crystal	system	method	remark	thermochemical threshold energy at 0 K [eV]
the gas-phase ion-pair formation e⁻ + WCl5(AsH3) → WCl4(AsH3)⁺ + Cl⁻ + e⁻	-	ωB97M-V//ωB97X-D3(BJ)	not checked against measurements	6.80
e + (SiF3)2O → SiF3 + SiF3O+ + 2e (dissociative ionization, gas phase)	parent molecule: hexafluorodisiloxane	ωB97M-V//ωB97X-D3(BJ)	not checked against measurements	19.07
gas-phase dissociative ionization e⁻ + In(NMe2) → In + NMe2⁺ + 2 e⁻	-	r2SCAN-D4//ωB97X-D3(BJ)	not checked against measurements; a ground state's spin is unsure; the ion is taken intact, though it has a lower isomer	10.94
dissociative electron ionisation of isolated C2H3Cl to CHClCH⁺ + H + 2e⁻ (cation rearranged)	parent molecule: chloroethylene	CCSD(T)//ωB97X-D3(BJ)	-	12.80
negative-ion formation pathway Ga(OH) + e⁻ → OH⁻ + Ga in the gas phase	-	CCSD(T)//ωB97X-D3(BJ)	not checked against measurements	2.93
the gas-phase dissociative electron attachment e⁻ + GaMe2(SH) → GaMe(SH)⁻ + CH3	-	r2SCAN-D4//ωB97X-D3(BJ)	not checked against measurements	1.38
gas-phase dissociative ionization e⁻ + TeMe(CF3) → TeMe⁺ + CF3 + 2 e⁻	-	r2SCAN-D4//ωB97X-D3(BJ)	not checked against measurements	10.40
gas-phase DEA channel Sb(CF3)3 + e⁻ → Sb(CF3)2⁻ + CF3	-	PBE0-D3(BJ)//ωB97X-D3(BJ)	not checked against measurements	-0.15
gas-phase dissociative electron attachment e⁻ + SiH3(nBu) → SiH3 + nBu⁻	-	CCSD(T)//ωB97X-D3(BJ)	not checked against measurements	3.60
gas-phase ion-pair formation e⁻ + Al(C5Me5) → Al⁺ + C5Me5⁻ + e⁻	-	r2SCAN-D4//ωB97X-D3(BJ)	not checked against measurements	8.66
gas-phase electron-impact dissociative ionization e + SeH(NH2) → Se(NH2)⁺ + H + 2e	-	ωB97M-V//ωB97X-D3(BJ)	not checked against measurements; spin-contaminated	11.31
gas-phase dissociative electron attachment e⁻ + SbMe2 → SbMe⁻ + CH3	-	CCSD(T)//ωB97X-D3(BJ)	not checked against measurements	1.21
MoO + F⁻ channel of DEA to gaseous MoOF	-	r2SCAN-D4//ωB97X-D3(BJ)	not checked against measurements	2.71
SnH(SiH3)⁻ formation by electron attachment to gas-phase SnH2(SiH3) with loss of a neutral hydrogen atom	-	ωB97M-V//ωB97X-D3(BJ)	not checked against measurements	0.59
the gas-phase dissociative electron attachment e⁻ + CoCp(CO)(PH3) → CoCp(PH3)⁻ + CO	-	r2SCAN-D4//ωB97X-D3(BJ)	not checked against measurements; the double hybrid and the other functionals disagree	1.63
the gas-phase dissociative electron attachment e⁻ + SeMe(SMe) → Se(SMe) + CH3⁻	-	PBE0-D3(BJ)//ωB97X-D3(BJ)	not checked against measurements	2.31